Simulation summary

With HSE06@PBE, we obtain for a sheet of bismuth triiodide (BiI$_{3}$) a theoretical band gap of 3.30 eV.
With PBEsol, we obtain for ZnHgSSe in No. 160 (+1% biaxial strain in the (0001) plane) a lattice parameter a of 4.087 Å, a unit cell dimension c of 79.79 Å, a mass density of 6.508 g/cm³, a mean nearest-neighbour distance of 2.440 Å, a minimum first-shell distance around Zn of 2.310 Å and a maximum distance from Zn to its first-shell neighbors of 2.477 Å.
Calculations on Cu$_{2}$CaSrO$_{4}$ in No. 123 with MACE-MPA-0 (machine-learned potential) yield a mean atomic volume of 12.8 A^3/atom.
With PBEsol, we obtain for LuScO$_{3}$ in No. 167 (remark: doubtful) a hole effective mass m$_{h}$* harmonically averaged over directions of 0.738 m_e.
With PBE, we obtain for a sheet of hafnium diselenide (HfSe$_{2}$) a m$_{e}$* of 0.33 m_e.
Calculations on Sn$_{3}$Hf$_{3}$N$_{8}$ in No. 146 with PBEsol (remark: doubtful) yield an average electronic part of the relative permittivity of 6.695 and an orientationally averaged refractive index in the long-wavelength limit of 2.587.
As measured, CdO (Fm-3m) has a formation enthalpy of -258.35 kJ/mol (single crystal, 298 K). Calculations on cadmium oxide (CdO) in No. 225 with r2SCAN yield a formation energy of -1.26 eV atom⁻¹.
With PBEsol, we obtain for Ga$_{7}$Pt$_{3}$ in No. 229 (remark: doubtful: it includes the strain energy of another functional's geometry) a formation energy of -0.50 eV atom⁻¹.
With PBEsol, we obtain for CoRuMoNb in No. 47 (remark: without LO-TO splitting) a top zone-centre optical mode of 267 cm^-1.
Calculations on Sn$_{3}$Ge$_{3}$N$_{8}$ in No. 5 with r2SCAN yield a lattice parameter a of 10.02 Å, a unit cell dimension b of 7.194 Å, a unit cell dimension c of 7.013 Å, a mass density of 6.241 g/cm³, a mean nearest-neighbour distance of 1.888 Å and an interaxial angle β in the conventional cell of 133.8 degrees.
Calculations on PbAl$_{2}$BaO$_{6}$ in No. 155 with MS2 yield a theoretical band gap of 0.00 eV.
Calculations on TaInSrBaO$_{6}$ in No. 216 with SevenNet-l3i5 (machine-learned potential) yield a mean atomic volume of 14.5 A^3/atom.